First-principles data

According to r2SCAN+rVV10, hydroxylated β-Ga2O3(010) (initially 5.8 terminal and 5.8 bridging OH/nm²) with 8.7 OH/nm² replaced by Cl (cell area 1.37 nm²) (remark: a rebuilt layer, which a real surface needn't reach; from a provisional projection) has an ICOHP(Cl-Ga), mean for added Cl bonded to 1 Ga of -7.19 eV and an average Cl–Ga ICOBI of added Cl atoms coordinated to 1 Ga of 0.91. According to r2SCAN+rVV10, formerly bare GaN(10-10) after exchanging 3.0 N per nm² for Cl at 3 Cl per N (cell area 0.99 nm²) (remark: a rebuilt layer, which a real surface needn't reach; from a provisional projection) has an ICOHP(Cl-Ga), mean for added Cl bonded to 2 Ga of -4.63 eV and an average Cl–Ga ICOBI of added Cl atoms coordinated to 2 Ga of 0.57.